Task: estimate the DFT-r2SCAN result for MgZrZn3 (Cmcm).
Answer: single-crystal elastic constant C11 109 GPa, single-crystal elastic constant C12 76.0 GPa, single-crystal elastic constant C13 49.8 GPa, single-crystal elastic constant C22 149 GPa, single-crystal elastic constant C23 39.6 GPa and single-crystal elastic constant C33 195 GPa